{"compound": "inverse spinel nickel aluminum oxide", "space_group": "Imma", "method": "r²SCAN+U", "average Bader volume of Ni [Å^3]": 8.0, "average Bader volume of Al [Å^3]": 3.5, "average Bader volume of O [Å^3]": 12.5}
{"compound": "trigonal Cl6CrPbRb", "space_group": "P312", "method": "r²SCAN+U+rVV10", "average Bader volume of Rb [Å^3]": 28.6, "average Bader volume of Pb [Å^3]": 24.8, "average Bader volume of Cr [Å^3]": 9.2, "average Bader volume of Cl [Å^3]": 33.2}
{"compound": "orthorhombic Ba2GeN2", "space_group": "Cmce", "method": "DFT (r2SCAN)", "average Bader volume of Ba [Å^3]": 26.3, "average Bader volume of Ge [Å^3]": 22.6, "average Bader volume of N [Å^3]": 18.4}
{"compound": "CdMnSnCl6", "space_group": "P-31c", "method": "r²SCAN+U+rVV10", "average Bader volume of Cd [Å^3]": 15.7, "average Bader volume of Mn [Å^3]": 11.2, "average Bader volume of Sn [Å^3]": 22.5, "average Bader volume of Cl [Å^3]": 30.0}
{"compound": "ZnInGa6", "space_group": "P4/mmm", "method": "DFT (r2SCAN)", "average Bader volume of Zn [Å^3]": 15.6, "average Bader volume of In [Å^3]": 21.2, "average Bader volume of Ga [Å^3]": 18.5}
{"compound": "hexagonal Au2CaScSi2", "space_group": "P-6m2", "method": "DFT (r2SCAN)", "average Bader volume of Ca [Å^3]": 13.5, "average Bader volume of Sc [Å^3]": 10.8, "average Bader volume of Au [Å^3]": 27.2, "average Bader volume of Si [Å^3]": 18.4}
{"compound": "NpI5", "space_group": "P-1", "method": "r²SCAN+rVV10", "average Bader volume of Np [Å^3]": 20.9, "average Bader volume of I [Å^3]": 47.8}
{"compound": "monoclinic Al2Hf3Zn4", "space_group": "C2/m", "method": "DFT (r2SCAN)", "average Bader volume of Hf [Å^3]": 16.0, "average Bader volume of Zn [Å^3]": 18.7, "average Bader volume of Al [Å^3]": 14.2}
{"compound": "monoclinic MgS8Ti4", "space_group": "C2/m", "method": "DFT (r2SCAN)", "average Bader volume of Mg [Å^3]": 5.7, "average Bader volume of Ti [Å^3]": 8.9, "average Bader volume of S [Å^3]": 26.1}
{"compound": "triclinic C20H20CdN2O8", "space_group": "P-1", "method": "r²SCAN+rVV10", "average Bader volume of N [Å^3]": 14.3, "average Bader volume of H [Å^3]": 5.1, "average Bader volume of Cd [Å^3]": 14.8, "average Bader volume of C [Å^3]": 9.4, "average Bader volume of O [Å^3]": 16.4}
{"compound": "orthorhombic OSSc3", "space_group": "Cmcm", "method": "DFT (r2SCAN)", "average Bader volume of Sc [Å^3]": 13.9, "average Bader volume of O [Å^3]": 13.6, "average Bader volume of S [Å^3]": 23.0}
{"compound": "monoclinic C3Hf2Sn3Zr4", "space_group": "C2/c", "method": "DFT (r2SCAN)", "average Bader volume of Hf [Å^3]": 14.0, "average Bader volume of Zr [Å^3]": 14.1, "average Bader volume of Sn [Å^3]": 28.4, "average Bader volume of C [Å^3]": 14.8}